Q: What does Boltzmann equation in PET-MAD, on a structure that the potential relaxed and DFT didn't give for MgCdSi [F-43m] (temperature: 300)?
A: The isotropic average of the lattice thermal conductivity κl at 300 K from MLP-based BTE calculations is 4.75 W m-1 K-1, the κL along the highest-κL direction (BTE, MLIP, 300 K) is 4.75 W m-1 K-1, the lowest directional lattice thermal conductivity at 300 K from the Boltzmann transport equation with a machine-learning interatomic potential is 4.75 W m-1 K-1, the ratio of maximum to minimum directional lattice thermal conductivity at 300 K from the Boltzmann transport equation with a machine learning interatomic potential is 1.00, the Tr(κL)/3 of the isotope-pure crystal at 300 K from the phonon Boltzmann equation with an ML interatomic potential is 4.82 W m-1 K-1 and the MLIP-predicted mean relative line width of the phonon modes at 300 K from the Peierls-Boltzmann equation is 2.71 %.

Task: estimate the r2SCAN, with independent particles result for MnOs2Al3Ge2 [P4/mmm].
Answer: film k at 193 nm 2.61, thin-film refractive index (n) at λ = 193 nm 2.05 and thickness giving an optical density (OD) of 3 at a wavelength of 193 nm 40 nm

Q: What does r2SCAN+U, quasi-harmonic to first order give for Er2Mo2O7 [P1]?
A: The orientation-averaged CLTE at 300 K calculated with r²SCAN+U is 3.5 10⁻⁶/K, the mean linear thermal expansion coefficient from 300 to 1000 K calculated with r2SCAN+U is 4.6 10⁻⁶/K, the mean Grüneisen coefficient at 300 K using Hubbard-corrected r2SCAN is 0.62 and the r2SCAN+U thermal pressure coefficient at 300 K is 1.61 MPa/K.

Task: estimate the DFT-PBEsol result for the (111) surface of Li12MgZn12In4Ge16 [I-43m].
Answer: surface energy σ 0.6 J/m2

Task: estimate the an optimally tuned hybrid (PBE-based) result for Ag2ZnSiTe4 [I-4].
Answer: tuned SR EXX fraction 32.1 % and spread Ω of the Wannier function used in the optimal tuning 3.20 Å²

Task: estimate the Boltzmann equation in the hybrid HSE06 result for BeGa2O4 [Pnma].
Answer: fractional contribution of the wave-like channel to κph at T = 300 K (BTE, HSE06 force constants) 5.00 %, ratio of maximum to minimum directional lattice thermal conductivity at 300 K from the Boltzmann transport equation with HSE06 1.98, smallest principal value of the lattice thermal conductivity tensor at 300 K (HSE06) 6.80 W m-1 K-1, mean frequency-normalised phonon linewidth at 300 K from HSE06 Boltzmann transport 1.60 % and average κL at 300 K (HSE06, BTE) 10.22 W m-1 K-1

Q: What does DFT (r2SCAN) give for Fe3Sn2S2 [R-3m]?
A: The formation enthalpy is -0.2 eV atom⁻¹.

Q: What does DFT (r2SCAN) give for Ca4Ti5N9 [C2/m]?
A: The V/N is 12 Å³/atom.

Task: estimate the r2SCAN+rVV10 result for Al2GeSe4 [C2].
Answer: V/N 26 Å³/atom

Q: What does r2SCAN+rVV10 give for the Tb4FeCr3O12(41-1) surface [P21/c]?
A: The surface energy σ is 1.9 J/m2.

Q: What does r2SCAN with independent particles and G0W0's gap give for AlWO4 [C2/m]?
A: The constringence is 18.1, the ε∞ (IPA) is 5.11, the theoretical maximum solar cell efficiency for a film 500 nm thick is 5.2 % and the abs. coeff. (589 nm) is 0.00 per μm.

Q: What does DFT (r2SCAN) give for As4S5 [P21/m]?
A: The ion-clamped dielectric constant (r²SCAN) is 5.79.

Q: What does linear response in r2SCAN give for Mo2TcSi [P42/mmc] (spin-orbit: if heavy)?
A: The electron-phonon coupling constant λ is 0.58.

Task: estimate the DFT (r2SCAN) result for OsPtP4 [P21/c].
Answer: bulk modulus 189 GPa

Task: estimate the DFT (r2SCAN) result for zinc-blende GaN [F-43m].
Answer: ion-clamped dielectric constant (r²SCAN) 5.52
In experiments on it, the electronic permittivity is 5.35 (zinc blende, single crystal, 300 K).

Q: What does DFT (r2SCAN) give for the CoGe2(210) surface [Cmce] (treated as non-magnetic)?
A: The surface energy σ is 1.2 J/m2.

Q: What does DFT (r2SCAN) give for TlSb2O6 [P42/mnm]?
A: The density is 7.63 g cm⁻³, the decomposition energy (negative if stable) is 124 meV atom⁻¹, the atomization energy per atom is 3.95 eV atom⁻¹ and the total DOS at the Fermi energy is 0.11 per eV per atom.

Task: estimate the DFT (r2SCAN) result for Na3GaV2O4 [R-3m].
Answer: shear modulus μ 44 GPa and Young's modulus 113 GPa

Task: estimate the Boltzmann equation in r2SCAN+rVV10 result for Sn2SeS [Pmc21] (temperature: 300).
Answer: κl,avg (300 K, phonon BTE, r2SCAN) 1.78 W m-1 K-1, lattice thermal conductivity along the least conductive direction at 300 K (BTE, r2SCAN) 1.10 W m-1 K-1, ratio of maximum to minimum directional lattice thermal conductivity at 300 K from the Boltzmann transport equation with the r2SCAN functional 2.69, average relative linewidth ⟨Γ/ω⟩ at 300 K from the r2SCAN phonon Boltzmann equation 2.10 % and off-diagonal share of the lattice thermal conductivity at 300 K from r2SCAN Boltzmann transport 4.74 %

Q: What does r2SCAN+U give for Cu3TaO4 [I23]?
A: The density is 6.77 g cm⁻³ and the decomposition energy (negative if stable) is 104 meV atom⁻¹.

Task: estimate the hybrid DFT (HSE06) result for ZnAl2Te4 [P-42c].
Answer: net magnetic moment μ 0.0 Bohr magnetons per atom

Task: estimate the r2SCAN+rVV10 result for the Zr2NbTe7(112) surface [I4/mmm].
Answer: WF 5.2 eV

Task: estimate the DFT (r2SCAN) result for the ordered ZnI0.5Br2.5(10-1) surface [C2].
Answer: surface energy σ 0.2 J/m2

Q: What does DFT (r2SCAN) give for Cs2TiMo3O12 [P1]?
A: The formation enthalpy is -2.4 eV atom⁻¹.

Q: What does hybrid DFT (HSE06) give for InSbSeS2 [R-3m]?
A: The calculated band-gap energy is 1.2 eV.

Task: estimate the hybrid DFT (HSE06) result for Th10Sn3O26 [P2/c].
Answer: calculated band-gap energy 3.5 eV

Q: What does DFT (r2SCAN) give for the KNiF5(011) surface [P212121] (treated as non-magnetic)?
A: The surface energy σ is 0.2 J/m2.

Task: estimate the r2SCAN+U result for Na3AgCu4O8 [P2/m].
Answer: net magnetic moment μ 0.0 Bohr magnetons per atom

Q: What does DFT (r2SCAN) give for Nd2ReC2 [Pnma]?
A: The phonon-limited resistivity at 300 K along the most conductive direction (r2SCAN) is 47.74 μΩ cm.

Q: What does r2SCAN with the gap of HSE06, with independent particles give for Li16Al4SiTe12 [I23]?
A: The film k at 248 nm is 1.91 and the thin-film refractive index (n) at λ = 248 nm is 2.95.

Q: What does DFT (r2SCAN) give for ZnBe4Se5 [R3m]?
A: The net magnetic moment μ is 0.0 Bohr magnetons per atom.

Q: What does DFT (r2SCAN) give for ZnNi4O6 [Cmcm]?
A: The V/N is 9 Å³/atom.